According to Boltzmann equation in PET-MAD, on a structure that the potential relaxed and DFT didn't, CaFe2O4-type Co₂CaO₄ (temperature: 300, grain: 20) has a mean phonon thermal conductivity κ_ph at room temperature from the Peierls-Boltzmann equation with a learned interatomic potential of 28.06 W m-1 K-1, a maximum directional lattice thermal conductivity κ_lat at room temperature (BTE with MLIP force constants) of 47.32 W m-1 K-1, a smallest principal value of the MLIP-based BTE lattice thermal conductivity tensor at room temperature of 16.99 W m-1 K-1, a κ_L anisotropy (max/min) at room temperature from the phonon BTE with an ML potential of 2.78, a directionally averaged lattice thermal conductivity κ_L of the isotopically pure crystal at room temperature from the phonon BTE with an ML potential of 28.37 W m-1 K-1 and a MLIP-BTE average phonon linewidth normalized by frequency at room temperature of 0.60 %.